When an F atom (bonded to Ta, and to Hf of the surface; F-Ta 2.19 Å, F-surface Hf 2.10 Å) of intact adsorbed TaF5 on hydroxylated m-HfO2(-111) slab with 2.3 singly coordinated and 2.3 bridge-bonded OH groups per nm² of surface (coverage 0.76 per nm²) is calculated with r²SCAN ΔSCF on r²SCAN+rVV10 geometries (remark: not checked against measurements; partly dissociated, with a bond stretched by over 18%; a bond of the surface opens), the core-level F 1s binding-energy shift (relative to F bonded to Ta in gaseous TaF5, a mean over 5 such atoms) is -3.01 eV, the initial-state part of the F 1s shift (relative to F bonded to Ta in gaseous TaF5, a mean over 5 such atoms) is -1.50 eV and the final-state (screening) part of the F 1s shift (relative to F bonded to Ta in gaseous TaF5, a mean over 5 such atoms) is -1.51 eV.
We ran PBEsol ΔSCF on r²SCAN+rVV10 geometries on an F atom (bonded to Si of the surface) of reacted NF3 (split into FN (on Ge and Si), F (on Si) and F (on Ge)) on clean, dimerized Si0.5Ge0.5(100) with p(2x2) dimer buckling (coverage 0.82 per nm²) (remark: not checked against measurements; one random arrangement of the alloy; other products may be lower) and found that its core-level F 1s binding-energy shift (relative to F bonded to N in gaseous NF3) is -4.51 eV.
We ran PBEsol ΔSCF on r²SCAN+rVV10 geometries on an F atom (in F5W; bonded to W; one of 5 alike) of reacted WF6 (split into F5W (on N) and F (on Si)) on a-Si3N4 whose surface holds 4.3 F and 4.3 NH per nm² (coverage 0.86 per nm²) (remark: not checked against measurements; one small patch, and a learned potential made the glass; the surface is metastable, as it has a lower form; other products may be lower; less sure, as electrons probably drifted into a level that the hole pulls down) and found that its core-level F 1s binding-energy shift (relative to F bonded to W in gaseous WF6) is -2.67 eV.